Computed values

| crystal | space group | system | functional | remark | result |
|---|---|---|---|---|---|
| VGe2As | - | 2D sheet, -1% biaxial strain in its plane | GGA-PBEsol | - | electronic density of states near the Fermi level (within about 0.2 eV) 0.388 states/eV per atom; energy relative to the unstrained structure 1.227 meV/atom; mean normal membrane stress (tension positive) -0.604 N/m |
| rhombohedral Cu2OSe | R-3m | - | r²SCAN | - | electronic density of states near the Fermi level (within about 0.2 eV) 0.426 states/eV per atom; mean Fermi speed 5.400 10⁵ m/s |
| rhombohedral dimolybdenum nitride (Mo2N) | R-3m | -0.75% uniaxial strain along [0001] | GGA-PBE | - | electronic density of states near the Fermi level (within about 0.2 eV) 0.570 states/eV per atom; mean Fermi speed 4.150 10⁵ m/s |
| rhombohedral Cr2RbKO3 | R-3m | at 3 GPa | GGA-PBE | - | electronic density of states near the Fermi level (within about 0.2 eV) 0.748 states/eV per atom; spin polarization P close to the Fermi level 55.47 % |
| Si3Ge2Sn | P3m1 | +1% uniaxial strain along [0001], other dimensions held | GGA-PBEsol | - | electronic density of states near the Fermi level (within about 0.2 eV) 0.088 states/eV per atom |
| tetragonal indium(I) selenide (In2Se) | I4/mmm | on the lattice of Ag2Se | PBE+D3(BJ) | doubtful | electronic density of states near the Fermi level (within about 0.2 eV) 0.373 states/eV per atom; mean Fermi speed 6.284 10⁵ m/s |
| LiAg3Pd2H4 | Amm2 | -1% uniaxial strain along [100] | rev-vdW-DF2 | - | electronic density of states near the Fermi level (within about 0.2 eV) 0.131 states/eV per atom |
| hexagonal SbIn2As3 | P-6m2 | - | r2SCAN+D3(BJ) | - | electronic density of states near the Fermi level (within about 0.2 eV) 0.416 states/eV per atom |